Calculated properties

amorphous Ga-Zn oxide (Ga:Zn = 1:2), O atom (bonded to 4 Zn; 3.40 Å from the defect) at an O vacancy with one H 3.8 Å away (charge -1; as H on metal; the missing O was bonded to 2 Ga and 1 Zn; the metals nearest to the vacant site are Zn at 1.7 Å, Ga at 1.8 Å, Zn at 2.1 Å, Zn at 2.4 Å and Zn at 2.8 Å)
functional: r²SCAN
remark: not checked against measurements; a learned potential made the glass; metals trap two of the electrons, and in HSE06 such forms are almost never as stable as charge +1; without the cell's charged background, about 0.2 eV higher per unit of positive charge; with the core hole its sign may differ
O 1s binding energy shift without final-state effects, relative to the O average in the defect-free film: 0.17 eV
O 1s binding energy shift without final-state effects, relative to the same atom in the absence of the defect: -0.04 eV

wurtzite aluminum nitride (P63mc), (Zn_Al–Y_Al) defect complex, charge 0, spin 1/2, about Cs symmetry, nucleus: Y with 5 N at 2.14 to 2.82 Å, part of the defect, 2.17 Å from the atom with the most spin
functional: HSE06
remark: the isotropic part lacks core polarization
⁸⁹Y principal hyperfine coupling constant (smallest in magnitude): -1.32 MHz
⁸⁹Y principal hyperfine coupling constant (intermediate in magnitude): -2.12 MHz
⁸⁹Y principal hyperfine coupling constant (largest in magnitude): -28.9 MHz

otherwise unpassivated Ge(001)-(2×1), reaction SiHCl2* → SiHCl* + Cl* (decomposition of an adsorbed fragment; the group's Cl moves to a surface Ge atom that is bonded to its site, and its Si atom bonds to a surface Ge atom that is bonded to its site) at neighbouring atoms of two dimers in one row (Ge-SiHCl2 and Ge-H), 2.56 nm² cell
functional: r2SCAN+rVV10
remark: a state with two lone dangling bonds may have a lower, spin-polarized form; the reference surface relaxed to a lower form
zero-point energy correction to the reaction energy: -0.01 eV

molybdenite (molybdenum disulfide) (P63/mmc), (Re_Mo–C_S) defect complex, 2H polytype, at the measured lattice, charge -1, Cs symmetry, local vibrational mode: the 3rd highest of 3
functional: r²SCAN
harmonic isotope shift ν(¹³C) − ν(¹²C) for substitution of the defect C atom: -20.6 1/cm